Task: estimate the rev-vdW-DF2 result for rock-salt indium monophosphide (110) (5.9 Å thick film).
Answer: surface energy 0.9 J/m^2
As measured, InP (F-43m) has a surface energy of 0.86 J/m² (single crystal, (110) face, indentation bend fracture).

Q: What does AM05 give for zinc-blende Si0.5Ge0.5?
A: The V/N is 21 Å³/atom.

Task: estimate the HSE06+D3(BJ) result for the neutral point defect V_{N} (site 4 of 4) in ordered AlTa0.5Nb0.5N2O [No. 1] (30-atom supercell) (remark: doubtful).
Answer: theoretical largest Eg near the Fermi energy 1.518 eV

Q: What does PBE+D3(BJ) give for YLa3O4I4 [No. 107]?
A: The static dielectric constant κ is 14.

Task: estimate the PBE result for LaAlO3 [I4/mcm].
Answer: a 5.389 Å and unit cell dimension c 7.670 Å

Q: What does PBEsol give for the point defect N_{O} (site 3 of 4) in ordered YTa0.5Nb0.5O4 [No. 3] (dopant: N, 12.5%)?
A: The theoretical largest Eg near the Fermi energy is 2.235 eV and the theoretical HOMO-LUMO gap is 0.000 eV.

Task: estimate the r²SCAN0 result for the point defect Ag_{Mg} in ordered Mg0.5Zn0.5O [No. 166] (1 in every 7 substituted).
Answer: theoretical largest Eg near the Fermi energy 2.241 eV, theoretical HOMO-LUMO gap 1.802 eV, total spin magnetic moment of the cell 1 Bohr magnetons and largest atomic spin magnetic moment 0.457 Bohr magnetons
As measured, Mg0.5Zn0.5O (alloy) has a band gap of 4.5 eV (film).

Task: estimate the PBEsol result for hexagonal lanthanum oxysulphide (10-11) [No. 164] (6.2 Å thick film).
Answer: surface energy 0.6 J/m^2

Task: estimate the rev-vdW-DF2 result for a freestanding sheet of ordered W0.5Mo0.5O3 [No. 38] (3-layer stack).
Answer: mean distance to the closest neighbouring atom 1.811 Å, thickness between the outermost atoms 21.20 Å and avg. interlayer spacing 7.401 Å

Task: estimate the LDA result for NiAs-type molybdenum mononitride (10-10) [No. 194] (7.5 Å thick film).
Answer: electron work function 4.4 eV
Measurements on MoN (phase not stated) find a work function of 5.33 eV (capacitor top electrode material).

Task: estimate the r2SCAN result for LiCsS (11-20) [No. 194] (8.5 Å thick film).
Answer: electron affinity (EA) 1.2 eV

Q: What does EAM (force field) give for NiMo [No. 129] (remark: doubtful: it relaxed to a cell whose proportions differ from the given one's by over 8%)?
A: The frequency of the lowest Γ-point optical mode (negative values denote imaginary frequencies) is 147.1 1/cm.